DFT results

HSE gives a (100) thin film of Rb₂NiH₄ (about 9 Å thick (on the ordered crystal's own axes)) a conduction band minimum below the vacuum level of 1.7 eV. GGA-PBEsol gives the (112̄0) surface plane of ordered Ga₀.₇₅Al₀.₂₅As (P3m1) (10.0 Å film) a conduction band minimum below the vacuum level of 4.0 eV. GGA-PBEsol predicts that the (110) surface plane of Ag₂GeSbS₄ (Pmn2₁) (10.3 Å film) has a conduction band minimum below the vacuum level of 3.6 eV. r²SCAN gives the (112̄0) surface plane of GePbC (P3̄m1) (3.9 Å film) a conduction band minimum below the vacuum level of 4.5 eV. sX-LDA gives the (001) surface plane of SrPb₂F₆ (Immm) (6.2 Å film) a conduction band minimum below the vacuum level of 2.1 eV. PBEsol+D3(BJ) gives a freestanding sheet of SnSe₂ (R3̄m) (5 layers) a conduction band minimum below the vacuum level of 5.4 eV. When SnSe2 (P-3m1) is measured, the electron affinity is 5.18 eV (n-type). HSE gives the (010) surface plane of Cd₂HgTe₃ (Cmc2₁) (11.9 Å film) a conduction band minimum below the vacuum level of 4.0 eV. r²SCAN predicts that the (100) surface plane of MgLaNO (Pca2₁) (8.5 Å film) has a conduction band minimum below the vacuum level of 1.5 eV. r²SCAN+rVV10 gives the (110) surface plane of MnGa₂O₄ (C2/m) (8.6 Å film) (remark: not the ground state) a conduction band minimum below the vacuum level of 3.9 eV. HSE predicts that the (010) surface plane of K₂SrZn₂S₄ (C2/m) (6.0 Å film) has a conduction band minimum below the vacuum level of 0.9 eV. rVV10 predicts that the (100) surface plane of beta-PbO₂ (P4₂/mnm) (12.5 Å film) has a conduction band minimum below the vacuum level of 7.5 eV. optPBE-vdW predicts that a (001) thin film of CdHfF₆ (about 8 Å thick, with Cl for the outermost F) has a conduction band minimum below the vacuum level of 4.9 eV.